Calculated properties

When N(O) in polar orthorhombic zirconia (4a site at x = 0.13, y = 0.43, z = 0.36, growth conditions giving the lowest defect formation energy) is calculated with r²SCAN with HSE06 band edges (remark: further charges may be stable), the formation energy with the Fermi level at midgap is 1.55 eV.
When Be(B) in CaB5O8(OH)·H2O [P21/c] (4e site, x = 0.09, y = 0.15, z = 0.55, in the growth limit that most favours the defect) is calculated with r²SCAN+rVV10 with HSE06 band edges (remark: further charges may be stable), the formation energy with the Fermi level at midgap is 0.42 eV.
We ran DFT-r2SCAN on the (210) face of potassium strontium phosphate (KSrPO4) [Pnma] (top layer O, then O) and found that its filled surface-state level above Ev is 0.33 eV, its energy of the lowest unoccupied surface state below the CBM is 0.97 eV and its directionally averaged tensile surface stress is 0.3 N/m.
We ran r²SCAN+rVV10 with HSE06 band edges on Li(Zn) in MgZnTe2 [I-42d] (remark: further charges may be stable) and found that its no. of unpaired electrons for defect charge 0 is 1 and its no. of unpaired electrons for defect charge -1 is 0.00.
When TaVO5 [Pnma] is calculated with DFT-r2SCAN, the calculated minimum vertical gap between the valence and conduction bands is 2.59 eV and the bandgap calculated with spin–orbit coupling (SOC) is 2.55 eV.
When the (001) C49 hafnium digermanide surface (top layer half a plane of HfGe2, then HfGe2) is calculated with DFT-r2SCAN, the WF is 4.40 eV.
When N(O) in lanthanum orthoantimonate (LaSbO4) [P21/c] (crystallographic site 4e, x/a = 0.26, y/b = 0.56, z/c = 0.47) is calculated with r²SCAN with HSE06 band edges, the no. of unpaired electrons for defect charge +1 is 0.00, the no. of unpaired electrons for defect charge 0 is 1 and the no. of unpaired electrons for defect charge -1 is 0.00.
We ran DFT-HSE06 on La(Ca) in Ca4GeP4 [P42/nmc] (remark: further charges may be stable) and found that its donor level (+1/0) above Ev is 0.78 eV and its donor level (+1/0) below Ec is 0.03 eV.